{"formula": "aqueous reduction half-cell reaction [Te(OH)6] + 2 e⁻ ⇌ [TeO3]²⁻ + 3 H2O", "xc": "ωB97M-V/SMD//B3LYP-D4 with no outer waters and a literature proton hydration energy", "remark": "this method missed its lab check; the method's mean absolute error on like measurements is 0.49 V", "standard redox potential (vs. SHE) [V]": 0.31}
{"formula": "fluorinated wurtzite ZnO(10-10) (F coverage 11.9 nm⁻²)", "case": "C atom (bonded to H, O and 2 C) of intact adsorbed iPrOH, θ = 0.75 nm⁻²", "xc": "HSE06 ΔSCF on r2SCAN+rVV10 geometries", "remark": "not checked against measurements; the surface is metastable, as it has a lower form; a bond of the surface opens", "core-level C 1s binding-energy shift relative to C bonded to H, O and 2 C in gaseous iPrOH [eV]": 1.12}